First-principles data

- triplite (Mn2(PO4)F): r²SCAN+U and HSE06 low-frequency dielectric constant 15